Calculated properties

Be on Ga's site next to a vacancy of As in zinc-blende GaAs [F-43m] (charge -1, spin 1/2, about Cs symmetry, nucleus: As with 4 Ga at 2.45 to 2.49 Å, 2.49 Å from the atom with the most spin) was studied in r2SCAN on HSE06 geometries (remark: this charge is never the stable one), where its quadrupole coupling eQVzz/h of ⁷⁵As equals 22.8 MHz and its net spin on the atom (in its Voronoi cell) equals 0.056 electrons.